Computed values

Formula & Symmetry & Case & Method & Remark & Result & measured \\
\hline
Zn2WO4 & C2/c & Re on W's site & r2SCAN with HSE06 band edges & - & transition level below conduction band (-2/-3) 0.21 eV & - \\
Sr2VN3 & C2/c & S on N's site, site 8f at 0.22 0.34 0.37 & DD-RSH-CAM & further charges may be stable & transition level below conduction band (+1/0) 1.16 eV & - \\
HfOS (hafnium oxysulfide) & P2₁3, #198 & Hf-site Fe & r2SCAN with HSE06 band edges & - & transition level below conduction band (-2/-3) 0.04 eV & - \\
ScVO₄ (scandium vanadate) & Cmcm, #63 & Sc self-interstitial & r2SCAN with HSE06 band edges & further charges may be stable & transition level below conduction band (+1/0) 0.57 eV & - \\
GeNb2O6 & Cc & As on Ge's site & r2SCAN with HSE06 band edges & further charges may be stable & transition level below conduction band (+1/0) 0.30 eV & - \\
silicon-I & - & substitutional Pd & r2SCAN with HSE06 band edges & further charges may be stable & transition level below conduction band (0/-1) 0.12 eV & Si (Fd-3m): defect level below the conduction band 0.22 eV (single crystal, for Pd, acceptor) \\
Na5Hf2F13 & C2/m & Ta on Hf's site & r2SCAN with HSE06 band edges & - & transition level below conduction band (0/-1) 1.01 eV & - \\
Ba2SrWO6 & R-3 & O vacancy & DD-RSH-CAM & further charges may be stable & transition level below conduction band (+1/0) 0.80 eV & - \\
lanthanum indium oxide La₃InO₆ & Cmc2₁, #36 & La-on-In antisite defect & r2SCAN with HSE06 band edges & further charges may be stable & transition level below conduction band (0/-2) 0.55 eV & - \\
LaSb₃O₉ & Cmcm, #63 & Sb-site W, 8f (0, 0.38, 0.59) & DD-RSH-CAM & further charges may be stable & transition level below conduction band (+1/0) 0.49 eV & - \\
GaVO4 & C2/m & interstitial Ga & r2SCAN with HSE06 band edges & - & transition level below conduction band (+2/+1) 0.50 eV & - \\
Bi₃O₂S₃ & I4/mmm, #139 & O-site C & r2SCAN+rVV10 with HSE06 band edges & further charges may be stable & transition level below conduction band (+4/-2) 0.13 eV & - \\
KTP-type rubidium titanyl phosphate & - & Ti-site Nb, Wyckoff position 4a (0.13, 0.5, 0.57) & DD-RSH-CAM & further charges may be stable & transition level below conduction band (+1/0) 1.94 eV & - \\
rhombohedral barium titanate & - & Cu interstitial & r2SCAN with HSE06 band edges & further charges may be stable & transition level below conduction band (+2/+1) 1.33 eV & - \\
Y₂(CN₂)₃ (yttrium carbodiimide) & R-3c, #167 & N self-interstitial & r2SCAN with HSE06 band edges & further charges may be stable & transition level below conduction band (-1/-3) 0.40 eV & - \\
Li5ReO6 & C2/m & Zn on Li's site, site 4g at 0 0.32 0 & r2SCAN with HSE06 band edges & further charges may be stable & transition level below conduction band (+1/0) 0.82 eV & - \\
Zn₄B₆O₁₃ & I-43m, #217 & O-site Cl, Wyckoff position 2a (0, 0, 0) & r2SCAN with HSE06 band edges & further charges may be stable & transition level below conduction band (+1/-1) 0.42 eV & - \\
27R-SiC & R3m & Si vacancy, site 3a at 0 0 0.44 & r2SCAN with HSE06 band edges & - & transition level below conduction band (+2/+1) 1.59 eV & - \\
YF3 & P63/m & Hf on Y's site & r2SCAN with HSE06 band edges & - & transition level below conduction band (-2/-3) 0.18 eV & - \\
m-hafnium oxide & - & Hf-site Ti & r2SCAN with HSE06 band edges & further charges may be stable; this method failed its lab check on such levels & transition level below conduction band (-1/-2) 0.57 eV & - \\
Sr6TiO8 & Fm-3m & Co on Ti's site & r2SCAN with HSE06 band edges & further charges may be stable & transition level below conduction band (-2/-3) 0.25 eV & - \\
4H-tin disulfide & P6₃mc, #186 & Sn-site Nb & r2SCAN+rVV10 with HSE06 band edges & - & transition level below conduction band (0/-1) 0.26 eV & - \\
YBS₃O₁₂ & C2/c, #15 & Y-site Zr & r2SCAN with HSE06 band edges & - & transition level below conduction band (0/-1) 0.80 eV & - \\
calcium scandium titanium oxide CaSc₂TiO₆ & R3, #146 & Ti-on-Sc antisite defect, Wyckoff position 3a (0, 0, 0.22) & DD-RSH-CAM & further charges may be stable & transition level below conduction band (+1/0) 1.82 eV & - \\
hafnium titanium oxide HfTi₃O₈ & P-1, #2 & H interstitial & DD-RSH-CAM & - & transition level below conduction band (+1/0) 1.20 eV & - \\
strontium niobium nitride Sr₂NbN₃ & C2/c, #15 & Nb-site vanadium & r2SCAN with HSE06 band edges & - & transition level below conduction band (0/-1) 0.30 eV & - \\
barium indium oxide Ba₃In₂O₆ & I4/mmm, #139 & H interstitial & r2SCAN with HSE06 band edges & - & transition level below conduction band (+1/-1) 0.24 eV & - \\
α-silicon nitride & - & Si self-interstitial & r2SCAN with HSE06 band edges & - & transition level below conduction band (+1/0) 2.50 eV & - \\
X1 phase yttrium orthosilicate & - & Y-site Fe, site multiplicity 4, Wyckoff letter e, coordinates 0.03 0.13 0.23 & r2SCAN with HSE06 band edges & - & transition level below conduction band (-2/-3) 0.12 eV & - \\
orthorhombic Ba2SiO4 & Pnma & Ni on Si's site & r2SCAN with HSE06 band edges & - & transition level below conduction band (-3/-4) 0.28 eV & - \\
SrBi2O4 & C2/m & interstitial O & r2SCAN+rVV10 with HSE06 band edges & - & transition level below conduction band (0/-1) 1.66 eV & - \\
Au₂Se₃O₁₀ & Cmc2₁, #36 & Au-site Co & r2SCAN+rVV10 with HSE06 band edges & - & transition level below conduction band (0/-1) 0.24 eV & - \\